Computed values

α-quartz silicon(IV) oxide (P3$_2$21), oxygen vacancy complexed with a carbon-on-silicon substitution, overall spin moment 1 μB when the defect charge is +1, 0 μB when it is 0, metastable arrangement when it is 0 by HSE06 (remark: one charge is never the lowest (negative U); one vibration describes it poorly; such barriers missed their lab check, and real ones can be far lower) -> classical hole-capture energy barrier from the crossing of the configuration-coordinate curves, initial charge 0 0.00 eV, Marcus hole-capture barrier, q = 0 0.00 eV
beta-gallium sesquioxide, oxygen self-interstitial complexed with a hydrogen interstitial defect, N↑ − N↓ equivalent to 1 μB at q = +2 and 0 μB at q = +1 by HISS (remark: the pair isn't bound at some charges; the host also self-traps holes; such barriers missed their lab check, and real ones can be far lower) -> classical hole-capture energy barrier from the crossing of the configuration-coordinate curves, initial charge +1 0.01 eV, Marcus hole-capture barrier, q = +1 0.02 eV
baddeleyite-type hafnium(IV) oxide, nitrogen-on-oxygen substitution complexed with a nitrogen-on-oxygen substitution, on O bonded to 3 Hf at 2.08 Å on average and O bonded to 3 Hf at 2.08 Å on average, magnetization 1 μB per cell at charge +1 and 0 μB per cell at charge 0 by DD-r2SCAN (remark: it has rearranged away from the named sites; one charge is never the lowest (negative U); such barriers missed their lab check, and real ones can be far lower) -> E$_b$,n (classical, CC diagram, q = +1 before capture) 1.72 eV, Marcus barrier for electron capture in charge state +1 0.52 eV
gallium mononitride, gallium vacancy complexed with an aluminum-on-gallium substitution, N↑ − N↓ equivalent to 1 μB at q = -2 and 0 μB at q = -3 by HSE06 (remark: from an extrapolated curve; such barriers missed their lab check, and real ones can be far lower) -> classical hole-capture energy barrier from the crossing of the configuration-coordinate curves, initial charge -3 1.68 eV
bixbyite diindium trioxide, cadmium-on-indium substitution, 6-coordinate In site, mean In–O bond length 2.19 Å, spin-only moments 1 μB (charge 0) and 0 μB (charge -1) by HISS (remark: such barriers missed their lab check, and real ones can be far lower) -> E$_b$,n (classical, CC diagram, q = 0 before capture) 0.84 eV, Marcus barrier for electron capture in charge state 0 1.17 eV